Calculated properties

We ran DFT (PBE) on Ta2NbW3 (Cmmm, orthorhombic) ((001) biaxial strain, ε∥ = +2%, ε⊥ = 0) and found that its D(E) averaged from about 0.2 eV below to about 0.2 eV above EF is 0.766 states/eV per atom.
We ran DFT-LDA on CsCl-type PdLi (Pm-3m, cubic) and found that its D(E) averaged from about 0.2 eV below to about 0.2 eV above EF is 0.350 states/eV per atom and its average Fermi velocity is 7.564 10⁵ m/s.
When ordered RuGe0.5Si0.5 (Pmn2_1, orthorhombic) is calculated with DFT-LDA, the D(E) averaged from about 0.2 eV below to about 0.2 eV above EF is 0.703 states/eV per atom.
When TiTaC2 (C2/m, monoclinic) (+2.25% axial strain along [001] at fixed cross-section) is calculated with DFT (PBEsol), the D(E) averaged from about 0.2 eV below to about 0.2 eV above EF is 0.293 states/eV per atom, the strain-induced change in total energy is 8.767 meV per atom and the uniaxial stress (+ tensile, − compressive) is 12.46 GPa.
When rocksalt LaTe is calculated with DFT (PBE), the D(E) averaged from about 0.2 eV below to about 0.2 eV above EF is 0.720 states/eV per atom and the average Fermi velocity is 6.225 10⁵ m/s.
When AuNi2Sn (Ama2, orthorhombic) (keeping the AuCu2Sn lattice) is calculated with DFT (PBE), the D(E) averaged from about 0.2 eV below to about 0.2 eV above EF is 0.748 states/eV per atom.
We ran r2SCAN+D3(BJ) on Zr3Se5Te (P3m1, trigonal) (remark: doubtful) and found that its D(E) averaged from about 0.2 eV below to about 0.2 eV above EF is 0.091 states/eV per atom.
When Be2YNbSi2 (P-3m1, trigonal) ((0001) plane strained biaxially by +2%) is calculated with r2SCAN meta-GGA, the D(E) averaged from about 0.2 eV below to about 0.2 eV above EF is 0.199 states/eV per atom.